bare RuAl(110) surface, Si atom (in C2H6Si; bonded to 2 C, and to 2 Ru of the surface) of reacted SiHMe3 (split into C2H6Si (on Ru), H (on Ru) and CH3 (on Ru)), surface concentration Γ = 1.00 nm⁻²
functional: PBEsol ΔSCF on r2SCAN+rVV10 geometries
remark: its lab check passed, but had no case like this; other products may be lower
binding energy E_b of the silicon 2p3/2 level with respect to the Fermi energy after calibration to one experimental line: 99.46 eV

Cl/Si(100)-(2×1) (1 ML, one Cl per dimer atom), surface Si atom (bonded to Cl and 2 Si, and to Cl of the adsorbate; 1.6 Å below the adsorbate-free surface's top heavy atom) beside reacted Cl2 (split into 2 × Cl (on Si)), surface concentration Γ = 0.85 nm⁻²
functional: r2SCAN ΔSCF on r2SCAN+rVV10 geometries
remark: other products may be lower
Si 2p3/2 core ionization energy (relative to the vacuum level of the surface with no adsorbate, calibrated using one experimental peak): 106.97 eV
binding energy offset of the silicon 2p3/2 photoemission peak from the substrate's own peak: 2.04 eV
initial-state contribution to the Si 2p3/2 core-level shift relative to the substrate peak: 1.83 eV
final-state (screening) contribution to the Si 2p3/2 binding energy shift from the substrate line: 0.21 eV

clean NiSi(010) (Pnma setting, b the shortest axis), surface Si atom (bonded to 4 Ni and Si, and to B of the adsorbate; 0.2 Å above the adsorbate-free surface's top heavy atom) beside intact adsorbed BCl3, surface concentration Γ = 0.89 nm⁻²
functional: r2SCAN ΔSCF on r2SCAN+rVV10 geometries
remark: its lab check passed, but had no case like this; the thin slab distorts; the surface is metastable, as it has a lower form; at best metastable, as a reacted form is lower
binding energy E_b of the silicon 2p3/2 level with respect to the Fermi energy after calibration to one experimental line: 99.00 eV
binding energy offset of the silicon 2p3/2 photoemission peak from the substrate's own peak: -0.57 eV
initial-state contribution to the Si 2p3/2 core-level shift relative to the substrate peak: -0.61 eV
final-state (screening) contribution to the Si 2p3/2 binding energy shift from the substrate line: 0.04 eV

clean C54-TiSi2(001), Si atom (bonded to H and 3 Cl) of intact adsorbed SiHCl3, surface concentration Γ = 0.64 nm⁻²
functional: RPBE ΔSCF on r2SCAN+rVV10 geometries
remark: its lab check passed, but had no case like this; the thin slab distorts; the surface is metastable, as it has a lower form; at best metastable, as a reacted form is lower
binding energy E_b of the silicon 2p3/2 level with respect to the Fermi energy after calibration to one experimental line: 102.97 eV
binding energy offset of the silicon 2p3/2 photoemission peak from the substrate's own peak: 3.89 eV

low-cristobalite SiO2 (101) facet terminated by single silanols at 4.9/nm², Si atom (in C2H8NSi; bonded to 2 H and N, and to O of the surface) of the adsorbed product of the step O-SiH(NMe2)2* → O-SiH2(NMe2)* + MeN=CH2 (earlier: SiH(NMe2)3 binds at O-H and loses NMe2 as HNMe2), surface concentration Γ = 0.61 nm⁻²
functional: HSE06 ΔSCF on r2SCAN+rVV10 geometries
remark: its lab check passed, but had no case like this; the product may have lower forms
Si 2p3/2 core ionization energy (relative to the vacuum level of the surface with no adsorbate, calibrated using one experimental peak): 107.59 eV
binding energy offset of the silicon 2p3/2 photoemission peak from the substrate's own peak: -1.10 eV

bare CoSi2(111), ending in a Si-Co-Si trilayer, surface Si atom (bonded to 2 Co and Si, and to C of the adsorbate; 0.1 Å above the adsorbate-free surface's top heavy atom) beside reacted CF (split into C (on Si) and F (on Si)), coverage 0.91 per nm²
functional: RPBE ΔSCF on r2SCAN+rVV10 geometries
remark: its lab check passed, but had no case like this; other products may be lower
binding energy E_b of the silicon 2p3/2 level with respect to the Fermi energy after calibration to one experimental line: 99.22 eV
binding energy offset of the silicon 2p3/2 photoemission peak from the substrate's own peak: -0.28 eV

adsorbate-free Mo(110), Si atom (bonded to N and 3 C) of intact adsorbed SiMe3(NEt2), surface concentration Γ = 0.89 nm⁻²
functional: PBEsol ΔSCF on r2SCAN+rVV10 geometries
remark: its lab check passed, but had no case like this; the hole is probably overscreened in this small cell
binding energy E_b of the silicon 2p3/2 level with respect to the Fermi energy after calibration to one experimental line: 101.24 eV

Si0.5Ge0.5(100)-(2×1), with one H on each dimer atom, surface Si atom (bonded to Si and 2 Ge, and to Si of the adsorbate; 0.1 Å below the adsorbate-free surface's top heavy atom) beside the adsorbed product of the step Si-H* + SiH2Cl2 → Si-SiH2Cl* + HCl, coverage 0.82 per nm²
functional: HSE06 ΔSCF on r2SCAN+rVV10 geometries
remark: its lab check passed, but had no case like this; one random arrangement of the alloy; the product may have lower forms
Si 2p3/2 core ionization energy (relative to the vacuum level of the surface with no adsorbate, calibrated using one experimental peak): 104.05 eV
binding energy offset of the silicon 2p3/2 photoemission peak from the substrate's own peak: 0.05 eV

(0001) face of SiC (4H polytype) in which every outermost silicon atom carries one hydrogen atom, surface Si atom (bonded to 3 C, and to Si of the adsorbate; 0.1 Å above the adsorbate-free surface's top heavy atom) beside the adsorbed product of the step Si-H* + SiMe3(NMe2) → Si-SiMe3* + HNMe2, surface concentration Γ = 1.02 nm⁻²
functional: PBEsol ΔSCF on r2SCAN+rVV10 geometries
remark: its lab check passed, but had no case like this; the product may have lower forms
Si 2p3/2 core ionization energy (relative to the vacuum level of the surface with no adsorbate, calibrated using one experimental peak): 105.36 eV
binding energy offset of the silicon 2p3/2 photoemission peak from the substrate's own peak: -0.22 eV

gaseous vinyltrimethylsilane (SiMe3(vinyl)), Si atom (bonded to 4 C), in the isolated-molecule limit
functional: r2SCAN ΔSCF on r2SCAN+rVV10 geometries
Si 2p3/2 XPS binding energy on the vacuum scale with single-line experimental calibration: 105.73 eV
ΔBE(Si 2p3/2) vs. gas-phase SiH4 (reference Si bonded to 4 H): -1.37 eV
Si 2p3/2 CLS in the initial-state approximation, relative to Si bonded to 4 H in an isolated SiH4 molecule: -0.70 eV
electronic relaxation part of the silicon 2p3/2 XPS shift, referenced to Si attached to 4 H in SiH4 vapour: -0.67 eV

bare Ru(0001), Si atom (bonded to 3 Ru of the surface) of reacted SiI4 (split into Si (on Ru) and 4 × I (on Ru)), coverage 0.99 per nm²
functional: r2SCAN ΔSCF on r2SCAN+rVV10 geometries
remark: its lab check passed, but had no case like this; other products may be lower
binding energy E_b of the silicon 2p3/2 level with respect to the Fermi energy after calibration to one experimental line: 98.46 eV

hydroxylated α-Al2O3(0001) surface with 15.3 bridging OH groups per nm², Si atom (in Cl2HSi; bonded to H and 2 Cl, and to O of the surface) of the adsorbed product of the step O-H* + SiHCl3 → O-SiHCl2* + HCl, surface concentration Γ = 0.73 nm⁻²
functional: HSE06 ΔSCF on r2SCAN+rVV10 geometries
remark: its lab check passed, but had no case like this; the product may have lower forms
Si 2p3/2 core ionization energy (relative to the vacuum level of the surface with no adsorbate, calibrated using one experimental peak): 106.82 eV